crystal; symmetry; case; functional; remark; result
tetragonal intermetallic Fe3Ni4Ga; I4/mmm; -; SevenNet-l3i5 (machine-learned potential); -; "G_VRH 62.99 GPa; polycrystalline Young's modulus (Hill) 164.8 GPa; single-crystal elastic constant C11 177.7 GPa; single-crystal elastic constant C12 114.1 GPa; single-crystal elastic constant C13 125.4 GPa; single-crystal elastic constant C33 208.7 GPa"
tetragonal ordered Zr0.25Ti0.75O2; P-4m2; neutral Ti-site vacancy (V_Ti) (site 1 of 2), calculated in a cell of 48 atoms; GGA-PBEsol; -; "cell spin magnetic moment 3.983 μB; highest spin moment of any atom 0.616 μB"
Sc3Ga; Pm-3m; neutral O interstitial, 32-atom cell, Sc-rich; GAM; doubtful: it includes the strain energy of another functional's geometry; defect formation enthalpy ΔHf -5.25 eV
hexagonal iron aluminum silicide Fe3Al2Si; P6_3/mmc; -; r2SCAN+rVV10; doubtful: it includes the strain energy of another functional's geometry; E_f -0.25 eV atom⁻¹
(101)-oriented tetragonal intermetallic CaCu4Zn4 surface; I4/m; 7.6 Å slab; HSE03; -; theoretical energy gap 0.00 eV
(10-10)-oriented rhombohedral intermetallic Ca4Zn3Sn surface; R-3m; 4.5 Å slab; GGA-PBEsol; -; surface formation energy 0.81 J m-2
(11-20)-oriented rhombohedral copper cobalt sulfide CuCoS2 surface; R-3m; 5.0 Å slab; r²SCAN; -; surface formation energy 0.88 J m-2
WReS4; P-1; -; HSE06+D3(BJ); -; theoretical minimum direct band gap 0.748 eV
(100)-oriented tetragonal intermetallic LaRuNiGa2 surface; P4/nmm; 6.5 Å slab; r²SCAN; -; surface formation energy 1.39 J m-2
cubic intermetallic NbNiSn; F-43m; neutral native Nb interstitial (Nb_i), pure-element reservoirs, 24-atom supercell; DFT-LDA; -; defect formation enthalpy ΔHf 1.98 eV
trigonal barium lanthanum selenide BaLa2Se3; P-3m1; -; PET-MAD-S 1.6 (machine-learned potential); -; atomic volume 30.6 Å³/atom
cubic ordered SrSi0.5Ge0.5S3; Fm-3m; -; SevenNet-l3i5 (machine-learned potential); -; E_f -0.87 eV atom⁻¹